DFT results

A neutral Ga-on-Pt antisite defect (Ga_Pt) (site 1 of 3) in Ca₂MnPt₄Ga₃ (P4̄m2, tetragonal) (30-atom supercell, referenced to the pure elements) was studied in PBEsol, where its defect formation enthalpy ΔH_f equals 1.37 eV.

Within HSE06, the (001) MgLa₂ surface (Cmcm, orthorhombic) (slab thickness = 14.3 Å) (remark: doubtful: it includes the strain energy of another functional's geometry) is found to have a surface energy γ of 0.78 J/m^2.

A neutral In vacancy (site 3 of 6) in In6AlAs2Sb5 (Cm) (42-atom cell) was studied in LDA, where its calculated E_LUMO − E_HOMO equals 0.000 eV.

An In atom occupying a Ga lattice site (In_Ga) in L12 Fe₃Ga (Pm3̄m, cubic) (1 in every 8 substituted) was studied in HSE06, where its DOS within ~0.4 eV of E_F equals 0.472 states/eV per atom, its spin polarization ratio near the Fermi energy equals -40.21 %, its net μ_spin per cell equals 68.87 μ_B and its largest local spin magnetic moment μ_spin equals 3.086 μ_B.

Within PBEsol, the (110) surface of YSc2InN4 (Imma) (11.5 Å film) is found to have a surface energy γ of 1.09 J/m^2.

Within HSE06, a Si atom occupying a Ga lattice site (Si_Ga) (site 3 of 3) in Ga₇P₆As (R3, rhombohedral) (1 in every 14 substituted) (remark: doubtful: it includes the strain energy of another functional's geometry) is found to have a ΔE_sub of 1.88 eV.

Within PBE0-1/3, a F atom occupying an O lattice site (F_O) (site 3 of 4) in Pb₂MoO₅ (C2/m, monoclinic) (1 in every 20 substituted) (remark: doubtful: differences from other cells or methods may come from unequal k-meshes, smearings or other settings) is found to have a largest local spin magnetic moment μ_spin of 0.458 μ_B.

Sn₂GeTe₃Se (Cm, monoclinic) was studied in r2SCAN, where its average volume per atom equals 30.5 Å³ per atom.

Within r2SCAN, ScAl₂B₃N₆ (Cm, monoclinic) is found to have a cell length a of 10.97 angstrom, a unit-cell parameter b of 2.879 angstrom and a lattice constant c of 6.698 angstrom.

Within r2SCAN, the (112̄0) PbSnTe₂ surface (R3̄m, rhombohedral) (slab thickness = 11.2 Å) is found to have an average nearest-neighbor distance ⟨d_NN⟩ of 3.094 angstrom, a separation of the film's two opposite outermost atomic planes of 9.169 angstrom and a shortest interatomic distance d_min of 3.016 angstrom.

the (112̄0) Li₂PbF₆ surface (P3̄1m, trigonal) (slab thickness = 10.1 Å) was studied in vdW-DF3-opt2, where its ionization potential (IP) equals 8.04 eV.

the (010) Sc₂AlNbO₇ surface (Cm, monoclinic) (slab thickness = 4.4 Å) was studied in HSE06, where its calculated band gap E_g equals 5.00 eV.

Within PBEsol, a Sb atom occupying a Si lattice site (Sb_Si) (site 4 of 4) in SiO₂ (C2, monoclinic) (doped with 25% antimony) is found to have a cell length a of 6.960 angstrom, a unit-cell parameter b of 13.29 angstrom, a lattice constant c of 5.012 angstrom, a mean dopant–neighbour distance over the 4 closest atoms of 1.976 angstrom and a per-atom volume change ΔV/V_0 of 3.204 %.

Within WC, W₂TiSiC₄ (P3m1, trigonal) (remark: doubtful: the average over energy may be far from the value at the Fermi level itself, and can even change the other way) is found to have a DOS within ~0.4 eV of E_F of 0.419 states/eV per atom.

Within r2SCAN, a Ca atom occupying a Na lattice site (Ca_Na) (next to 4 F and 2 H) in Na₄HF₃ (Pm3̄m, cubic) (1 in every 16 substituted) (remark: doubtful) is found to have a mean dopant–neighbour distance over the 6 closest atoms of 2.273 angstrom.

the (100) Fe₂Co₃Ni₂ surface (C2/m, monoclinic) (slab thickness = 7.7 Å) was studied in PBEsol, where its surface energy γ equals 2.94 J/m^2.